Computed values

DFT-r2SCAN run on intermetallic CaCu₂Ga₂ (space group I4/mmm) finished: mass density = 5.78 g/cm3, formation energy with respect to competing phases = 28 meV/atom, E_coh per atom = 3.44 eV/atom, electronic density of states at the Fermi level N(E_F) = 0.45 per eV per atom